Simulation summary

DFT-HSE06 predicts that SrIr2P2 (#154) has a calculated direct band gap of 0.62 eV and a calculated band-gap energy (incl. SOC) of 0.51 eV.
DFT-HSE06 predicts that K7Ga9S16 (#1) has a calculated direct band gap of 3.71 eV and a calculated band-gap energy (incl. SOC) of 3.37 eV.